{"compound": "Ca2Ir2InSn3(010)", "space_group": "Cm", "system": "8.7 Å slab", "method": "HSE", "electron work function [eV]": 4.00}
{"compound": "ordered AlP0.25As0.75(11-20)", "space_group": "P3m1", "system": "6.0 Å slab", "method": "HSE", "ionization energy [eV]": 6.00}
{"compound": "strontium metasilicate(010)", "space_group": "Pna2_1", "system": "16.9 Å slab", "method": "HSE", "calculated E_gap [eV]": 5.34}
{"compound": "Ti6CoCu", "space_group": "I4/mmm", "method": "r²SCAN", "mean atomic volume [Å^3/atom]": 15.2}
{"compound": "Mo3As", "space_group": "Pm-3n", "method": "HSE12s", "calculated E_gap [eV]": 0.00}
{"compound": "ScTaCr4", "space_group": "F-43m", "method": "TPSS", "mean density of states in a window of roughly ±0.4 eV centred on E_F [states/eV per atom]": 0.686}
{"compound": "Mg3PtAu2(110)", "space_group": "P4/mmm", "system": "6.7 Å slab", "method": "r2SCAN+SOC", "remark": "doubtful: it includes the strain energy of another functional's geometry", "surface energy σ [J/m2]": 1.05}
{"compound": "Pt4Cu3Al", "space_group": "C2/m", "method": "r²SCAN", "separation of the closest pair of atoms [angstrom]": 2.613}
{"compound": "VCr8", "space_group": "I4/mmm", "method": "HSE", "remark": "doubtful: it includes the strain energy of another functional's geometry", "ΔE_f [eV per atom]": 0.87}
{"compound": "Zr3NbAl2C2", "space_group": "P3m1", "method": "GGA-PBEsol", "remark": "without LO-TO splitting", "ω_max(Γ) [cm⁻¹]": 601}
{"compound": "SrNiCuSi", "space_group": "P-6m2", "system": "neutral O interstitial, 32-atom cell, from the pure elements", "method": "GGA-PBEsol", "E_f [eV]": -3.79}
{"compound": "NbAgIn", "space_group": "Cmcm", "method": "r²SCAN", "mass density [g/cm^3]": 9.265, "avg. NN distance r_NN [angstrom]": 2.796, "average nearest-neighbor distance around Ag (CN = 11) [angstrom]": 2.962}
{"compound": "TiVGe", "space_group": "I4/mmm", "system": "neutral titanium on the germanium site (Ti_Ge), 30-atom simulation cell, with respect to the elemental phases", "method": "AM05", "remark": "doubtful: it includes the strain energy of another functional's geometry", "E_f [eV]": 3.41}
{"compound": "Mo6IrCu", "space_group": "Pm-3", "system": "silver substitutional on copper (Ag_Cu), site fraction 1/4", "method": "r2SCAN+SOC", "mean density of states in a window of roughly ±0.4 eV centred on E_F [states/eV per atom]": 0.931}
{"compound": "Mg2FePd9", "space_group": "P4/mmm", "system": "neutral Fe vacancy, 48-atom cell", "method": "GGA-PBEsol", "mean density of states in a window of roughly ±0.4 eV centred on E_F [states/eV per atom]": 0.900, "spin polarisation near the Fermi level [%]": -10.88, "M_tot per cell [Bohr magnetons]": 11.91, "maximum local spin moment [Bohr magnetons]": 3.265}
{"compound": "IrGeP", "space_group": "Pmn21", "system": "(100) surface, 10.1 Å film", "method": "optB86b-vdW", "remark": "doubtful: it includes the strain energy of another functional's geometry", "surface energy σ [J/m2]": 1.86}
{"compound": "ordered Sc0.375In0.375Ga0.25N", "space_group": "C2/m", "method": "HSE", "calculated width of the largest electronic gap close to E_F [eV]": 2.465, "calculated highest occupied to lowest unoccupied eigenvalue gap [eV]": 2.465}
{"compound": "TiTaCo2Al4", "space_group": "P4mm", "method": "rev-vdW-DF2", "mean density of states in a window of roughly ±0.4 eV centred on E_F [states/eV per atom]": 0.689}
{"compound": "Mn3Co", "space_group": "P6_3/mmc", "system": "nickel substitutional on manganese (Ni_Mn), site fraction 1/18", "method": "r²SCAN", "lattice parameter a [angstrom]": 4.914, "unit cell dimension c [angstrom]": 3.907, "mean dopant–neighbour distance over the 12 closest atoms [angstrom]": 2.436, "relative variation of the volume per atom [%]": -0.062}
{"compound": "SrCaCo4Ga4", "space_group": "F222", "method": "GGA-PBEsol", "ΔE_f [eV per atom]": -0.24}
{"compound": "K2Sn3Te5", "space_group": "C2/m", "method": "SevenNet-l3i5+D3(BJ) (machine-learned potential)", "Voigt–Reuss–Hill shear modulus [GPa]": 9.51, "polycrystalline Young's modulus (Hill) [GPa]": 24.72, "Hill-averaged Poisson ratio": 0.299, "polycrystalline longitudinal sound velocity [km s⁻¹]": 2.555, "transverse sound velocity v_t of the polycrystalline aggregate [km s⁻¹]": 1.368, "elastic-constant Debye temperature T_D [K]": 139.0}
{"compound": "V4Au2CN(10-10)", "space_group": "P-3m1", "system": "5.0 Å slab", "method": "GGA-PBEsol", "surface energy σ [J/m2]": 2.69}
{"compound": "Ba5Cd6", "space_group": "P-6m2", "method": "r²SCAN", "mass density [g/cm^3]": 5.655, "avg. NN distance r_NN [angstrom]": 3.368, "lattice parameter a [angstrom]": 6.287, "unit cell dimension c [angstrom]": 11.67, "average nearest-neighbor distance around Cd (CN = 3) [angstrom]": 3.089}
{"compound": "TiAuAl", "system": "(11-20)-oriented film, thickness ~9 Å, In replacing the outermost Al atoms", "method": "GGA-PBEsol", "mean density of states in a window of roughly ±0.2 eV centred on E_F [states/eV per atom]": 0.938}